CuNbO3 in P21/c, interstitial H, in the growth that favours it most
functional: r2SCAN with HSE06 band edges
energy of defect formation with the Fermi level at the gap centre: 0.77 eV

rhombohedral lanthanum aluminium oxide, Si–vacancy defect pair (SiAl–VO)
functional: hybrid DFT (HSE06)
pair binding energy (Si<sub>Al</sub>[1+] + Vac<sub>O</sub>[2+] -> (Si<sub>Al</sub>-Vac<sub>O</sub>)[3+], isolated defects minus complex): -0.07 eV
pair binding energy (Si<sub>Al</sub>[1+] + Vac<sub>O</sub>[1+] -> (Si<sub>Al</sub>-Vac<sub>O</sub>)[2+], isolated defects minus complex): -0.06 eV
pair binding energy (Si<sub>Al</sub>[1+] + Vac<sub>O</sub>[0] -> (Si<sub>Al</sub>-Vac<sub>O</sub>)[1+], isolated defects minus complex): 0.16 eV

Al1 Au1 S2 in No. 194, (10-10)-oriented surface, outermost layer AuS<sub>2</sub>, subsurface 2 Al, from the bulk band edges
functional: DFT (r2SCAN)
E<sub>vac</sub> − E<sub>VBM</sub>: 6.5 eV

C2 N7 Pt1 Sr6 in No. 18, (110)-oriented surface, outermost layer Sr, subsurface N, Sr, N and N, from the bulk band edges
functional: hybrid DFT (HSE06)
electron affinity (EA): 1.4 eV

Li1 Mg2 Tl1 in No. 225, (111)-oriented surface, outermost layer a half-occupied layer of Li, subsurface Mg
functional: DFT (r2SCAN)
surface energy per unit area: 0.6 J m-2

BaZnF4 in Cmc21, interstitial H
functional: DD-RSH-CAM
(1+/1-) charge transition level above the VBM: 7.86 eV
(1+/1-) charge transition level below the CBM: 3.32 eV

D019 WCo3 in P63/mmc, neutral W vacancy, W-rich
functional: DFT (r2SCAN)
unrelaxed defect formation energy: 3.44 eV
net magnetic moment change Δμ: 3.6 μB

ordered CdSe<sub>0.25</sub>S<sub>0.75</sub> in No. 160, Se-site N (NSe)
functional: r2SCAN+rVV10 with HSE06 band edges
remark: further charges may be stable
(0/1-) charge transition level above the VBM: 0.53 eV
(0/1-) charge transition level below the CBM: 1.18 eV

(Bi<sub>x</sub>Sb<sub>1−x</sub>)<sub>2</sub>Te<sub>3</sub> (x = 0.3665) in No. 166, chemically disordered alloy
functional: r2SCAN+rVV10
ΔH<sub>mix</sub>: 1.4 meV atom⁻¹
mixing enthalpy interaction parameter: 0.015 eV per shared site
calculated density: 6.81 g/cm^3
(V − V<sub>Vegard</sub>)/V<sub>Vegard</sub>: 0.0 %

Ag1 Au2 Ga2 Mg1 Y3 in No. 38, (011)-oriented surface, outermost layer YAg, subsurface Ga
functional: DFT (r2SCAN)
work function φ: 3.8 eV

C15 LaRh<sub>2</sub>, (100)-oriented surface, outermost layer a half-occupied layer of La, subsurface 2 Rh
functional: DFT (r2SCAN)
azimuthally averaged tensile surface stress: 2.0 N/m

Ba8AgBi5 in I-4, (100) surface, ending in half a plane of AgBi over 2 Ba, from the bulk band edges
functional: r2SCAN+rVV10
E<sub>vac</sub> − E<sub>VBM</sub>: 3.5 eV

chalcopyrite BeSiAs2 in I-42d, Si on As's site
functional: r2SCAN with HSE06 band edges
unpaired electron count at charge 0: 1
unpaired electron count at charge -1: 0.00

Li2HfI6 in R-3
functional: r2SCAN+rVV10
energy of exfoliation: 12.7 meV/Å^2
E<sub>exf</sub>: 63 meV atom⁻¹
single-layer ionisation potential: 6.57 eV

ordered Hf<sub>0.5</sub>Ti<sub>0.5</sub>O<sub>2</sub> in No. 65, (010)-oriented surface, outermost layer O, subsurface HfTiO<sub>2</sub>
functional: DFT (r2SCAN)
surface energy per unit area: 1.0 J m-2

dialuminum triselenide in No. 9, Se-site N (NSe), crystallographic site 4a located at 0.36, 0.41, 0.12
functional: r2SCAN with HSE06 band edges
remark: further charges may be stable
ZPL of the conduction-band-to-defect transition (initial charge state 0): 2.24 eV
lattice reorganization energy λ (e⁻ capture, initial q = 0): 0.52 eV
mean phonon energy of the q → q − 1 electron-capture transition with q = 0: 35 meV
lower bound on the Huang–Rhys factor S for electron capture in charge state 0: 14.6
classical nonradiative multiphonon (NMP) barrier for electron capture in charge state 0: 1.43 eV
E<sub>em</sub> (radiative e⁻ capture, initial charge 0): 1.72 eV

Cd8Te7Se in F-43m, Sm on Cd's site, site 16e at 0.62 0.62 0.62
functional: hybrid DFT (HSE06)
remark: 4f levels left out
(1+/0) charge transition level above the VBM: 1.39 eV
(1+/0) charge transition level below the CBM: 0.01 eV

niobium(IV) bromide in No. 12, (20-1)-oriented surface, outermost layer 3 Br, subsurface Br, from the bulk band edges
functional: r2SCAN+rVV10
E<sub>vac</sub> − E<sub>VBM</sub>: 6.4 eV

CaLaGa3S7 in P21, N on S's site, site 2a at 0.3 0.62 0.73, in the growth that favours it most
functional: r2SCAN with HSE06 band edges
remark: further charges may be stable
defect formation energy of the +1 charge state for E<sub>F</sub> at the valence band edge: 2.12 eV
defect formation energy of the 0 charge state for E<sub>F</sub> at the valence band edge: 2.08 eV
defect formation energy of the -1 charge state for E<sub>F</sub> at the valence band edge: 2.68 eV

C3 Eu4 I3 Li1 N6 in No. 194, (11-22)-oriented surface, outermost layer a half-occupied layer of Eu, subsurface a half-occupied layer of I, a half-occupied layer of N, a half-occupied layer of LiC, a half-occupied layer of N, a half-occupied layer of I, a half-occupied layer of Eu and N, from the bulk band edges
functional: DFT (r2SCAN)
E<sub>vac</sub> − E<sub>VBM</sub>: 2.6 eV

PbAs2O6 in P-31m, interstitial As
functional: r2SCAN with HSE06 band edges
(3+/1+) charge transition level above the VBM: 1.47 eV
(3+/1+) charge transition level below the CBM: 2.39 eV
(1+/0) charge transition level above the VBM: 2.28 eV
(1+/0) charge transition level below the CBM: 1.58 eV
(0/1-) charge transition level above the VBM: 2.83 eV
(0/1-) charge transition level below the CBM: 1.03 eV

Na2H4Te2O7 in P-1, (010) surface, ending in H over H, O, HO and H, from the bulk band edges
functional: DFT (r2SCAN)
electron affinity (EA): 1.1 eV

Ni3 S8 Ta2 in No. 55, Ta-site Ti (TiTa)
functional: hybrid DFT (HSE06)
(0/1-) charge transition level above the VBM: 0.38 eV
(0/1-) charge transition level below the CBM: 0.71 eV

GeSbTe3 in R-3, (0001) surface, ending in 3 Te over Ge
functional: r2SCAN+rVV10
Δz of surface Te (positive away from the slab center): 0.01 Å

CaBi2O4 in C2/m, interstitial H
functional: r2SCAN with HSE06 band edges
remark: further charges may be stable
zero-phonon energy for hole capture at a centre of charge 0: 2.70 eV
d<sub>FC</sub> (hole capture, initial charge state 0): 1.06 eV
average phonon energy ⟨ħω⟩ for hole trapping at a defect of charge 0: 45 meV
S (Huang–Rhys, lower bound) for h⁺ capture at q = 0: 23.7
ΔE<sub>b</sub> (classical, nonradiative hole capture, q = 0): 0.64 eV
emission maximum assuming radiative hole capture by a center of charge 0: 1.64 eV

dysprosium trichloride in No. 63, (021)-oriented surface, outermost layer Cl, subsurface Dy
functional: r2SCAN+rVV10
surface energy per unit area: 0.2 J m-2

C<sub>20</sub>H<sub>28</sub>N<sub>8</sub>Na<sub>2</sub>NiO<sub>6</sub> in No. 2
functional: r2SCAN+rVV10
enthalpy of formation: -0.3 eV/atom

Al7 Ga4 La3 in No. 12, neutral Al vacancy defect (VAl), 4i site at (0.33, 0, 0.97), Al-rich conditions
functional: DFT (r2SCAN)
unrelaxed defect formation energy: 0.75 eV

SrSeO3 in P21/m, interstitial H
functional: r2SCAN with HSE06 band edges
zero-phonon energy for hole capture at a centre of charge -1: 2.97 eV
d<sub>FC</sub> (hole capture, initial charge state -1): 1.10 eV
average phonon energy ⟨ħω⟩ for hole trapping at a defect of charge -1: 55 meV
S (Huang–Rhys, lower bound) for h⁺ capture at q = -1: 19.9
ΔE<sub>b</sub> (classical, nonradiative hole capture, q = -1): 0.80 eV
emission maximum assuming radiative hole capture by a center of charge -1: 1.87 eV

S3 Sn1 Zr1 in No. 62, Zr-site Nb (NbZr)
functional: DD-RSH-CAM
(1+/0) charge transition level above the VBM: 0.81 eV
(1+/0) charge transition level below the CBM: 0.84 eV
(0/1-) charge transition level above the VBM: 1.30 eV
(0/1-) charge transition level below the CBM: 0.34 eV
(1-/2-) charge transition level above the VBM: 1.57 eV
(1-/2-) charge transition level below the CBM: 0.08 eV

Dy1 Nb1 O6 Sr2 in No. 14, Dy-site Eu (EuDy)
functional: r2SCAN with HSE06 band edges
number of unpaired non-4f electrons (q = +2): 4
number of unpaired non-4f electrons (q = +1): 5
number of unpaired non-4f electrons (q = 0): 6
number of unpaired non-4f electrons (q = -1): 7

As4 Be1 Mg1 Sn2 in No. 82, (001)-oriented surface, outermost layer a half-occupied layer of As, subsurface BeSn, from the bulk band edges
functional: r2SCAN+rVV10
electron affinity (EA): 4.4 eV